Calculated properties

the reaction Rh(acac)(cod)* → Rh(cyclo[CH2CH2CHCHCH2CHCHCH])(acac)* + H* on Rh(111) precovered with 0.6 acac per nm², 1.57 nm² cell, acac: acetylacetonate, cod: 1,5-cyclooctadiene
functional: RPBE//rev-vdW-DF2
remark: the reactant is unbound in this method, so this means little
forward barrier Ea,fwd, referenced to the adsorbed reactant: 0.95 eV

adsorption structure of Mo(CO)6 on unterminated cubic TaN(100), distorted, molecularly adsorbed at 0.65 per nm²
functional: rev-vdW-DF2
remark: the thin slab distorts; the surface is metastable, as it has a lower form
closest bonding distance of adsorbate C to surface Ta: 2.06 Å

otherwise H-covered Ge(001)-2×1, reaction PH2C(CH3)3(g) → PHC(CH3)3* + H* (dissociative adsorption) at the two atoms of one dimer (bare Ge and bare Ge), 2.56 nm² cell
functional: transition-state theory on HSE06-D3(BJ)//r²SCAN+rVV10
remark: r2SCAN+rVV10 missed its lab check on barriers
common logarithm of the rate constant in s⁻¹ for the adsorbed reactant to cross the barrier at 300 °C: 5.5
common logarithm of the rate constant in s⁻¹ for the adsorbed reactant to cross the barrier at 400 °C: 6.6
common logarithm of the rate constant in s⁻¹ for the adsorbed reactant to cross the barrier at 500 °C: 7.4

the reaction SiI4* → SiI3* + I* on Mo(321)
functional: r²SCAN+rVV10//rev-vdW-DF2
remark: the same calculation in rev-vdW-DF2 missed its lab check; it probably has a faster way to split; no saddle, as the path falls straight to the products; a reactant or product has no intact minimum; further bonds break past the saddle
highest energy on the proposed pathway, relative to the vapour-phase reactant: -5.72 eV